Calculations on the (103) surface of Ca₆MgAl (space group I4/mmm) (Ca-terminated, with Ca, Ca and Al beneath) with DFT (r2SCAN) yield a work function of 2.64 eV.
With DFT (r2SCAN), we obtain for Ag₂Mn₃V₃O₁₂ (space group C2/c) a net moment of 0.70 μB/atom.